We ran r2SCAN on cubic Ru4AlGa3 (space group Im-3m, #229) and found that its K_0 is 228 GPa.
We ran BEEF-vdW on SrCuAgGeS3Se (space group P1) (at 2 GPa) and found that its volume per atom is 22.1 A^3/atom.
We ran PBEsol on hexagonal Ni3In2Sb (space group P6/mmm, #191) and found that its DOS within ~0.2 eV of E_F is 0.672 states/eV per atom, its G_Hill is 48.05 GPa, its polycrystalline Young's modulus (Hill) is 127.6 GPa, its C11 is 191.7 GPa, its C12 is 118.9 GPa and its C13 is 70.44 GPa.
When PdSn2 (space group Fm-3m) (-3% uniaxial strain along [001]) is calculated with HSE06 (remark: without LO-TO splitting), the maximum zone-center phonon frequency (no LO-TO splitting) is 145 cm-1.
When rhombohedral SnHgSe2 (space group R3m, #160) is calculated with r2SCAN+rVV10 (remark: doubtful), the m_e* is 0.64 m₀.
We ran r2SCAN on Al3B2P4Sb (space group R3m) (remark: without LO-TO splitting) and found that its maximum zone-center phonon frequency (no LO-TO splitting) is 739 cm-1.
We ran N12 on Ba2Al3Ag (space group R-3m) and found that its DOS within ~0.2 eV of E_F is 0.550 states/eV per atom.
We ran r2SCAN on SrPtO3 (space group Cmcm) (remark: doubtful) and found that its hole conductivity effective mass (directional harmonic mean) is 1.929 m₀.